Calculated properties

monoclinic NbWS3Se (C2/m, No. 12) by PBE+D3(BJ) => cell length a 24.92 Å, lattice parameter b 3.258 Å, c 5.646 Å, density 6.710 g/cm^3, average distance from each atom to its closest neighbor 2.441 Å, angle between the a and c axes of the conventional cell 102.7 degrees
Al2PAs (C2) by PBE => cell length a 5.618 Å, lattice parameter b 5.613 Å, c 5.620 Å, density 2.996 g/cm^3, average distance from each atom to its closest neighbor 2.418 Å, average distance between As and its 4 nearest neighbours 2.462 Å
cubic TiMo (Pm-3m, No. 221), Ta_Mo center, on 1 of 16 sublattice sites by PBEsol => cell length a 3.133 Å, doped-site bond distance d_avg, averaged over the 8 nearest neighbours 2.770 Å, change in cell volume per atom 0.699 %
tetragonal Pt2CuAl (P4/mmm, No. 123) by PBEsol => cell length a 3.944 Å, c 3.500 Å
Pb2SSe (P4/mmm), As substituting for S, 10% As by PBEsol => cell length a 4.238 Å, c 6.018 Å, doped-site bond distance d_avg, averaged over the 6 nearest neighbours 2.963 Å, change in cell volume per atom -0.288 %
LiZn, slab model of the (111) surface, approximately 14 Å thick by PBE => cell length a 4.362 Å, average distance from each atom to its closest neighbor 2.629 Å, separation of the outermost nuclei along the surface normal 13.46 Å
orthorhombic WMo3 (Cmmm, No. 65), Ta_Mo center (next to 8 Mo), 3.7% Ta doping by PBEsol => cell length a 3.141 Å, lattice parameter b 4.436 Å, c 8.894 Å, doped-site bond distance d_avg, averaged over the 8 nearest neighbours 2.736 Å, change in cell volume per atom 0.193 %
NbMoSe4 (P-6m2) by rev-vdW-DF2 => cell length a 3.376 Å, c 12.91 Å
cubic KBH4 (F-43m) by PBE (remark: doubtful) => cell length a 6.660 Å; vs measured: a = 6.729 Å (cubic)
monoclinic TeSe (P2, No. 3) by r2SCAN+D3(BJ) => cell length a 5.482 Å, lattice parameter b 4.370 Å, c 7.757 Å
HgSiCSe, 2D sheet, +1.5% in-plane biaxial strain by PBE => cell length a 3.903 Å, separation of the outermost nuclei along the surface normal 3.252 Å
trigonal ZrSi3O8 (P3, No. 143) by PBEsol => cell length a 5.304 Å, c 9.150 Å
rhombohedral LiGdSe2 (R-3m, No. 166), Zr_Gd center, on 1 of 7 sublattice sites by PBEsol => cell length a 4.011 Å, c 19.11 Å, doped-site bond distance d_avg, averaged over the 6 nearest neighbours 2.724 Å, change in cell volume per atom -2.203 %
tetragonal ScCu2 (I4/mmm, No. 139), Li_Cu center, on 1 of 18 sublattice sites by PBE => cell length a 3.311 Å, c 8.442 Å, doped-site bond distance d_avg, averaged over the 10 nearest neighbours 2.765 Å, change in cell volume per atom 0.693 %
rhombohedral Ge2Si3C3Sn2 (R3m, No. 160) by PBE => cell length a 3.627 Å, c 45.20 Å, density 4.865 g/cm^3, average distance from each atom to its closest neighbor 2.107 Å, shortest interatomic distance 1.893 Å
rhombohedral MgZnSn2O6 (R3, No. 146) by PBEsol => cell length a 5.291 Å, c 14.09 Å